First-principles data

Mn5Ga2Ge [I-4m2], -2% biaxial strain in the (001) plane / DFT (PBEsol) (remark: not the ground state) / net magnetic moment μ: 0.00 μB/atom
In7AlSb8 [Amm2], -2% uniaxial strain along [010] / HSE06 hybrid DFT / calculated Eg^dir: 0.472 eV / energy relative to the unstrained structure: 2.935 meV atom⁻¹ / uniaxial stress (tension positive): -1.380 GPa
Co2C (dicobalt carbide) [Pbcn, #60], lattice parameters set to Co2N values / r2SCAN+rVV10 / density of states N(E) averaged over approximately EF ± 0.4 eV: 1.105 states/eV per atom
SeO2 (selenium dioxide) [P212121, #19], at 3 gigapascals / HSE06+D3 / calculated energy band gap: 4.88 eV